Computed values

We ran HSE06+D3 on SbF3 in No. 40 (under an applied pressure of 2 GPa) and found that its lowest optical phonon at the zone centre (negative if imaginary) is 73.97 cm⁻¹. When CdMg4S2Se3 in R3m is calculated with r2SCAN meta-GGA, the volume is 25 Å³/atom. We ran r2SCAN+rVV10 on Na2ZnSnTe4 in No. 82 and found that its hole mass (harmonic mean over directions) is 0.441 m_e. When NbVN2 in No. 25 ((2,2) superlattice) is calculated with HSE06 hybrid DFT, the density of states within about 0.4 eV of the Fermi level is 0.108 states/eV per atom. We ran MS2 on Ba2Cu2STeSe in Cm and found that its theoretical band gap is 1.0 eV. We ran DFT-LDA on InGeCrF6 in P3 (+0.75% uniaxial strain along [11-20]) and found that its largest spin moment on one atom is 2.698 μB. When ordered InSe0.5S0.5 in No. 10 is calculated with HSE06 hybrid DFT, the lattice constant a is 4.935 Å, the lattice constant b is 4.043 Å, the lattice constant c is 10.78 Å, the density is 5.264 g/cm³, the mean distance to the nearest neighbour is 2.561 Å and the β of the conventional cell is 91.38 °. When RbBrF2 in No. 166 is calculated with DFT (PBEsol), the energy of formation is -1.8 eV/atom. We ran r2SCAN meta-GGA on YSc2AlN4 in No. 160 and found that its lowest optical phonon at the zone centre (negative if imaginary) is 122.4 cm⁻¹, its mean lattice thermal conductivity at 300 K is 7.233 W/(m K), its lattice thermal conductivity across the c axis at 300 K is 7.309 W/(m K), its lattice thermal conductivity along the c axis at 300 K is 7.082 W/(m K) and its mean lattice thermal conductivity at 300 K with a single isotope of each element is 7.234 W/(m K). When B2PN in No. 115 is calculated with GFN1-xTB (tight binding), the elastic constant C13 is 135.2 GPa, the elastic constant C33 is 456.6 GPa, the elastic constant C44 is 220.4 GPa, the Poisson's ratio (Hill average) is 0.181, the Vickers hardness (empirical estimate) is 28.81 GPa and the longitudinal speed of sound in a polycrystal is 12.53 km/s. We ran HSE06 hybrid DFT on Hf5TiS6 in No. 189 and found that its density of states within about 0.4 eV of the Fermi level is 0.088 states/eV per atom. When wurtzite BP in P63mc (-2.4% uniaxial strain along [0001]) is calculated with GFN1-xTB (tight binding), the energy relative to the unstrained cell is 9.258 meV/atom and the uniaxial stress, positive in tension is -10.53 GPa.